Simulation summary

At the a mean-field microkinetic model on optB88-vdW//rev-vdW-DF2 (worse than guessing on published processes) level, thermal ALD of Ir on Ir(211) from Ir(acac)(CO)2, then O2 (doses: 10 Pa for 2 s then 100 Pa for 10 s, with 5 s purges, acac: acetylacetonate) (remark: this model missed its lab check; every site acts as a step edge in the model; the precursor already loosens a ligand as it lands; the model has no sink for the precursor's carbon, so any that stays limits growth; no growth of Ir, with solid C favoured; that may be false, as this functional puts deposition too far uphill; not yet steady) shows a net Ir GPC at 100 °C of -0.017 atoms/nm².